Simulation summary

crystal & functional & remark & result \\
\hline
CN on the (111) surface of rhodium & optB88-vdW//rev-vdW-DF2 & the same calculation in rev-vdW-DF2 missed its lab check & formation energy E_f with respect to gaseous CH4, NH3 and H2 2.19 eV \\
CH2OH on the (111) surface of iridium & r²SCAN+rVV10//rev-vdW-DF2 & the same calculation in rev-vdW-DF2 missed its lab check & formation energy E_f with respect to gaseous CH4, H2O and H2 0.68 eV \\
SiH2OH on the (0001) surface of ruthenium & r²SCAN+rVV10//rev-vdW-DF2 & the same calculation in rev-vdW-DF2 missed its lab check; a bond is so stretched that an adsorbate may be little more than its pieces; some starts fell apart, so it may be short-lived & formation energy E_f with respect to gaseous H2O, SiH4 and H2 -3.70 eV \\
CH3N(CH2)CH2 adsorbed on Ni(111) & RPBE//rev-vdW-DF2 & the same calculation in rev-vdW-DF2 missed its lab check & formation energy E_f with respect to gaseous CH4, NH3 and H2 4.37 eV \\